Simulation summary

According to r2SCAN+U, CuSr2F6 (space group No. 64) has a calculated density of 4.88 g/cm³ and an energy above the convex hull of competing phases of 36 meV/atom. In experiments on CuSr2F6 (P-4b2), the density is 4.29 g/cm³ (powder, direct density measurement).